We ran HSE06 on Rb2MnI4 in I4/mmm (-1.5% biaxial strain in the (001) plane) and found that its calculated energy gap is 3.62 eV.